DFT results

orthorhombic ordered Hf0.75Zr0.25O2 [Amm2], [001] axis strained uniaxially by -1% by DFT (PBEsol) → average volume per atom 10.9 Å3/atom
hexagonal Cu1 Ga2 Ge1 N4 [P-6m2] by DFT (PBEsol) → average volume per atom 10.9 Å3/atom
CSi3 [P-4m2] by PET-OMAD-S (machine-learned potential) → average volume per atom 14.6 Å3/atom
tetragonal Co1 Mn1 Sc1 Zr1 [P4mm] by DFT (PBEsol) → average volume per atom 15.3 Å3/atom
orthorhombic Hf1 Nb3 Si4 [Pmm2] by DFT (PBE) → average volume per atom 16.4 Å3/atom
trigonal Co2 Ni1 Si6 [P-3m1], -1.5% (0001) biaxial strain by DFT (PBEsol) → average volume per atom 12.4 Å3/atom
orthorhombic Ba2 Pb1 Sb2 [Cmc21] by DFT (LDA) → average volume per atom 36.8 Å3/atom
trigonal ordered MoS0.5Se1.5 [P3m1] by GFN1-xTB (tight binding) (remark: doubtful: it relaxed to a cell whose proportions differ from the given one's by over 8%) → average volume per atom 19.6 Å3/atom